compound; space group; system; theory; remark; result
AgCuF6; R-3, no. 148; Zn replacing Cu (Zn_Cu), substituted fraction x = 1/4; PBEsol; doubtful: two programs disagree under PBEsol; computed gap between filled and empty levels 0.000 eV
Hf2ZrSnSe8; P3m1; Br substituting for Se (site 3 of 8), 1 in 24; HSE06+D3(BJ); -; computed gap between filled and empty levels 0.000 eV
tetradymite-type Sb2SeTe2; -; Bi replacing Sb (Bi_Sb), substituted fraction x = 1/14; rVV10; -; computed gap between filled and empty levels 0.115 eV
CsBeBr3; C2/m, no. 12; Se replacing Br (Se_Br) (5-fold site), substituted fraction x = 1/24; DD-RSH-CAM; -; "computed gap between filled and empty levels 3.927 eV; net spin moment of the cell 1 μB; largest spin moment on one atom 0.556 μB"
ZnWO4; P2/c; Se substituting for Zn, 1 in 4; optB86b-vdW; -; computed gap between filled and empty levels 1.218 eV
CdGaSbSe; R3m, no. 160; -; PBEsol; -; computed gap between filled and empty levels 0.104 eV
Ba2RuAlO6; R-3m; neutral Ba vacancy (site 1 of 2), 40-atom cell; SOGGA; "not the ground state; doubtful: the moment doesn't fit the electron count, so bands are partly filled on this k-mesh"; computed gap between filled and empty levels 0.000 eV
hexagonal GeSb4Te7; P-3m1; W substituting for Sb (site 2 of 2), 1 in 16; LDA; -; computed gap between filled and empty levels 0.058 eV
Ga4Al4As7Sb; Cm, no. 8; neutral As monovacancy (V_As) (site 1 of 7), 32-atom supercell; LDA; -; computed gap between filled and empty levels 0.000 eV
Ta3Nb3AsP5; P1; neutral Nb-on-P antisite (site 2 of 5), 48-atom cell; HSE06; -; computed gap between filled and empty levels 0.000 eV
beta-GaSe; P63/mmc; Bi substituting for Se, 1 in 16; rSCAN; -; computed gap between filled and empty levels 0.000 eV
FeGe2; P4_2/mnm, no. 136; -; AM05; -; computed gap between filled and empty levels 0.000 eV
Zr3Ge2SiN8; Imm2, no. 44; Nb replacing Zr (Nb_Zr) (6-fold site), substituted fraction x = 1/6; HSE06; -; "computed gap between filled and empty levels 1.201 eV; net spin moment of the cell 1 μB; largest spin moment on one atom 0.277 μB"
ordered In0.75Ga0.25Sb; I-42m, no. 121; B replacing Ga (B_Ga), substituted fraction x = 1/4; r²SCAN+rVV10; -; computed gap between filled and empty levels 0.146 eV
BaCuP2O7; P-1, no. 2; K replacing Ba (K_Ba), substituted fraction x = 1/4; HSE06; -; "computed gap between filled and empty levels 0.215 eV; net spin moment of the cell 3 μB; largest spin moment on one atom 0.788 μB"
vysotskite (PdS); -; -; optB88-vdW; -; computed gap between filled and empty levels 0.000 eV
LaAuBi; P6_3/mmc, no. 194; neutral Au monovacancy (V_Au), 36-atom supercell; PBEsol; doubtful: the moment doesn't fit the electron count, so bands are partly filled on this k-mesh; computed gap between filled and empty levels 0.000 eV
SO3; P2_1/c, no. 14; Sb replacing S (Sb_S), 25% Sb doping; r²SCAN+D3(BJ); -; computed gap between filled and empty levels 0.833 eV
SeO2; Pmc2_1, no. 26; Al replacing Se (Al_Se) (site 2 of 2), substituted fraction x = 1/8; HSE06+D3(BJ); -; "computed gap between filled and empty levels 3.322 eV; net spin moment of the cell 1 μB; largest spin moment on one atom 0.703 μB"
Mo3VSeTe7; P3m1; Bi substituting for Te (site 6 of 7), 1 in 21; B3LYP; doubtful: the moment doesn't fit the electron count, so bands are partly filled on this k-mesh; "computed gap between filled and empty levels 0.000 eV; net spin moment of the cell 3 μB; largest spin moment on one atom 1.269 μB"
Cd6HgSeTe6; R3m; -; LDA; -; computed gap between filled and empty levels 0.069 eV
Li4NbFe3O12; P2; neutral Fe vacancy (site 2 of 3), 40-atom cell; HISS; not the ground state; "computed gap between filled and empty levels 0.813 eV; net spin moment of the cell 20 μB; largest spin moment on one atom 2.761 μB"
K2NaBP2; C2/m, no. 12; Sr replacing K (Sr_K) (6-fold site), substituted fraction x = 1/12; r²SCANh; -; "computed gap between filled and empty levels 0.000 eV; net spin moment of the cell 1 μB; largest spin moment on one atom 0.061 μB"
CdAs2; I4_122, no. 98; Cl replacing As (Cl_As), substituted fraction x = 1/16; HSE06; -; computed gap between filled and empty levels 0.000 eV
SnS2; I4_1/amd, no. 141; Fe replacing Sn (Fe_Sn), substituted fraction x = 1/8; DD-r²SCANH; -; "computed gap between filled and empty levels 1.593 eV; net spin moment of the cell 2 μB; largest spin moment on one atom 2.327 μB"
Co3Si7; Im-3m, no. 229; Ga replacing Si (Ga_Si) (4-fold site), substituted fraction x = 1/28; vdW-DF-C09; -; computed gap between filled and empty levels 0.000 eV
In3AlP2As2; C2; neutral P-on-In antisite (site 2 of 2), 32-atom cell; HSE03; -; "computed gap between filled and empty levels 0.000 eV; largest spin moment on one atom 0.000 μB"
In4Ga2As3Sb3; P3m1, no. 156; -; LDA; -; computed gap between filled and empty levels 0.000 eV
ordered Ta0.25Nb0.75N; Amm2, no. 38; Mo replacing Nb (Mo_Nb) (site 2 of 3), substituted fraction x = 1/9; r²SCAN+SOC; -; computed gap between filled and empty levels 0.000 eV
Mg3BN3; P4/mmm, no. 123; P replacing N (P_N) (6-fold site), substituted fraction x = 1/24; r²SCAN+SOC; -; computed gap between filled and empty levels 0.029 eV
Ba2SrNBi; P2/m, no. 10; Ge replacing Bi (Ge_Bi), substituted fraction x = 1/6; PBEsol; -; computed gap between filled and empty levels 0.000 eV
In2Al2AsSb3; P1; -; rev-vdW-DF2; -; computed gap between filled and empty levels 0.071 eV